Calculated properties

DFT (r2SCAN) run on BaPd4In4 (space group I4/m, no. 87) finished: unsigned quadrupole coupling constant (QCC) of Pd = 130 MHz, highest pure quadrupole resonance frequency of palladium = 39.0 MHz, zz component of the In electric-field-gradient tensor in its principal axis system = 8.13 ×10²¹ V/m², indium electric field gradient (EFG) asymmetry parameter = 0.08, unsigned quadrupole coupling constant (QCC) of In = 152 MHz, highest pure quadrupole resonance frequency of indium = 25.3 MHz
DFT (r2SCAN) run on HoPd2Ge (space group Pnma, no. 62) finished: unsigned quadrupole coupling constant (QCC) of Ge = 25.1 MHz, highest pure quadrupole resonance frequency of germanium = 4.04 MHz